Calculated properties

- clean Mo(110) vs. amorphous HfO2 with 6.7 OH/nm², initial uptake of tetrakis(dimethylamido)hafnium after the inhibitor butylphosphonic acid (100 Pa; a layer with a one-molecule gap in each cell wherever it stays), precursor supplied at 10 Pa: transition-state theory on rev-vdW-DF2//r²SCAN+rVV10 (no better than guessing on published processes) (remark: this method missed its lab check on sticking probabilities; first steps on ideal surfaces, not a film's selectivity; one patch of a glass that a learned potential made; the limits are for a further step that takes 1 s or no time; this approach missed its lab check on selectivity; uptake on HfO2 may be too high; uptake on Mo(110) may be too low) lower bound on the base-10 logarithm of the uptake rate on Mo(110) relative to HfO2 at 150 °C -53.3, lower bound on the base-10 logarithm of the uptake rate on Mo(110) relative to HfO2 at 250 °C -45.0, log10(uptake rate on Mo(110) / uptake rate on HfO2) at 150 °C, upper limit -50.4, log10(uptake rate on Mo(110) / uptake rate on HfO2) at 250 °C, upper limit -40.7